Simulation summary

Within r²SCAN, an O atom (bonded to 2 Ga and 1 Zn; 2.58 Å from the defect) at an O vacancy (charge +2; the missing O was bonded to 2 In, 1 Ga and 1 Zn; nearest metals In at 2.3 Å, Zn at 2.5 Å, In at 3.0 Å, Ga at 3.3 Å and Ga at 3.4 Å) in amorphous InGaZnO4 (cooled at 270 K/ps) (remark: such values missed their lab check; a learned potential made the glass; includes a lasting rearrangement of the glass) is found to have a quadrupole coupling C_Q of ¹⁷O of 5.39 MHz and a field-gradient asymmetry η of 0.21.